With HSE06 on r²SCAN+rVV10 geometries, we obtain for Zn-doped wurtzite Al₀.₆₇Sc₀.₃₃N with 6.25% cation substitution and compensating N vacancies on 2.08% of N sites (cell relaxed to zero stress, single Al₂₉Sc₁₆Zn₃N₄₇ SQS, lowest-energy polarization inversion path found with no imposed uniformity, 48 f.u.) (remark: not checked against measurements) a switching barrier of 58.6 meV per formula unit. Calculations on wurtzite GaN with Lu on 16.7% of the cation sites (stress-free, one quasi-random Ga40Lu8N48 cell, uniform polarization reversal through the layered hexagonal structure) with HSE06 on r²SCAN+rVV10 geometries (remark: not checked against measurements) yield a switching barrier of 357.8 meV per formula unit. With r²SCAN+rVV10, we obtain for ZrO₂ (polar orthorhombic, No. 29) doped with Sc and Ta on 12.5% and 12.5% of the cation sites respectively (fully relaxed, one Zr₂₄Sc₄Ta₄O₆₄ SQS, uniform shift-across (SA) switching path through Pbcm, O passing through the cation planes) (remark: not checked against measurements) a switching barrier of 127.3 meV per formula unit, an energy of the reversed state relative to the start, with the dopants left in place of 0.5 meV per formula unit and a spontaneous polarization (half the charge switched along c) of 67.4 μC/cm². With GGA-PBEsol, we obtain for wurtzite AlN with Lu on 16.7% of the cation sites ((0001) film at +1% biaxial strain, one quasi-random Al40Lu8N48 cell, lowest unconstrained path found for polarization reversal in 48 formula units) (remark: not checked against measurements) a switching barrier of 69.7 meV per formula unit. Calculations on HfO₂ (polar orthorhombic, No. 29) doped with La and Mo on 6.25% and 3.12% of the cation sites respectively (fully relaxed, one Hf₂₉La₂MoO₆₄ SQS, uniform shift-across (SA) switching path through Pbcm, O passing through the cation planes) with HSE06 on r²SCAN+rVV10 geometries (remark: not checked against measurements) yield a switching barrier of 179.6 meV per formula unit. Calculations on polar orthorhombic ZrO₂ (space group 29) with cation-site Ba at 3.12% and compensating O vacancies on 1.56% of the O sublattice ((001) thin film, 0% epitaxial strain, one Zr₃₁BaO₆₃ SQS supercell, lowest unconstrained path found for ferroelectric switching of 32 f.u.) with LDA (remark: not checked against measurements) yield a switching barrier of 34.8 meV per formula unit. With r²SCAN+rVV10, we obtain for polar orthorhombic (Pca21) Hf0.5Zr0.5O2 with La on 6.25% of the cation sites, Si on 3.12% of the cation sites and compensating vacancies on 1.56% of the O sites (stress-free, one quasi-random Zr15Hf14La2SiO63 cell, lowest unconstrained path found for polarization reversal in 32 formula units) (remark: not checked against measurements) a switching barrier of 18.8 meV per formula unit. With GGA-PBEsol, we obtain for polar orthorhombic ZrO₂ (space group 29) with cation-site Co at 6.25% and compensating O vacancies on 3.12% of the O sublattice (fully relaxed, one Zr₃₀Co₂O₆₂ SQS, uniform shift-across (SA) switching path through Pbcm, O passing through the cation planes) (remark: not checked against measurements) a switching barrier of 118.5 meV per formula unit, an energy of the reversed state relative to the start, with the dopants left in place of 0.2 meV per formula unit and a spontaneous polarization (half the charge switched along c) of 65.2 μC/cm². With LDA, we obtain for wurtzite ZnO doped with 25% Mg on the cation sites, with the dopants aligned in continuous columns along the c axis (stress-free conditions, Zn₃₆Mg₁₂O₄₈ computational cell, concerted polarization reversal of the whole cell via the layered hexagonal geometry) (remark: not checked against measurements) a switching barrier of 76.3 meV per formula unit and an energy of the reversed state relative to the start, with the dopants left in place of 0.0 meV per formula unit. Calculations on Pca21-phase HfO₂ with yttrium on 6.25% of its cation sites, 1.56% of its O sites vacant to compensate and a further 3.12% vacant without compensation (cell relaxed to zero stress, single Hf₃₀Y₂O₆₁ SQS, lowest-energy polarization inversion path found with no imposed uniformity, 32 f.u.) with r²SCAN+rVV10 (remark: not checked against measurements; an electronic state is unsure; the saddle is unconfirmed; a path that begins at a vacancy wasn't tried) yield a switching barrier of 51.4 meV per formula unit. With HSE06 on r²SCAN+rVV10 geometries, we obtain for polar orthorhombic HfO₂ (space group 29) with cation-site Ba at 3.12% and compensating O vacancies on 1.56% of the O sublattice ((111)-oriented film at -3% epitaxial strain, biaxial, one Hf₃₁BaO₆₃ special quasirandom structure, uniform switching through the t-phase) (remark: not checked against measurements; the tetragonal structure is no minimum here, so the path may pass by others) a switching barrier of 76.8 meV per formula unit. With LDA, we obtain for ZrO₂ (polar orthorhombic, No. 29) doped with La and Ta on 12.5% and 12.5% of the cation sites respectively (zero stress, one Zr₂₄La₄Ta₄O₆₄ SQS supercell, coherent switching path through the t-phase) (remark: not checked against measurements; the polar phase is strongly distorted) a switching barrier of 13.2 meV per formula unit, an energy of the reversed state relative to the start, with the dopants left in place of -4.7 meV per formula unit and a spontaneous polarization (half the charge switched along c) of 45.6 μC/cm².